At the HSE06 level, a slab model of the (10-10) surface of CrGeTe₂ (about 11 Å thick (on the ordered crystal's own axes)) shows a largest atomic spin magnetic moment of 3.880 Bohr magnetons.

At the PBEsol level, a Re dopant on a Nb site (site 2 of 2) in LaYNb₂O₈ in No. 5 (1 in 4) (remark: doubtful) shows a largest atomic spin magnetic moment of 0.744 Bohr magnetons.

According to r2SCAN+rVV10, TiVO4 in Cm has a largest atomic spin magnetic moment of 1.027 Bohr magnetons.

According to r2SCAN, TiGa₃O₆ in No. 146 has a largest atomic spin magnetic moment of 0.871 Bohr magnetons.

At the HSE03 level, a (100)-oriented surface of O'3-sodium nickelate (10.0 Å film) shows a largest atomic spin magnetic moment of 0.919 Bohr magnetons.

According to r2SCANh, MnCoF4 in Cmmm (remark: not the ground state) has a largest atomic spin magnetic moment of 4.267 Bohr magnetons.

According to PBE, MnBi₂Se₂Te₂ in No. 166 has a largest atomic spin magnetic moment of 4.228 Bohr magnetons.

At the rVV10 level, a nanosheet of ordered Ge₀.₅Si₀.₅CrTe₃ in No. 146 (2 layers) shows a largest atomic spin magnetic moment of 2.994 Bohr magnetons.

At the PBE level, a (101)-oriented surface of EuCo₂Si₂ in No. 139 (7.3 Å film) shows a largest atomic spin magnetic moment of 6.490 Bohr magnetons.

According to HSE06, ordered Zn₀.₅Cd₀.₅CuF₄ in No. 97 has a largest atomic spin magnetic moment of 0.820 Bohr magnetons.

At the PBEsol level, the (11-20) surface of MnFeTe2 in P-3m1 (6.1 Å film) shows a largest atomic spin magnetic moment of 3.462 Bohr magnetons.

According to PBEsol, defect chalcopyrite manganese thiogallate has a largest atomic spin magnetic moment of 4.044 Bohr magnetons.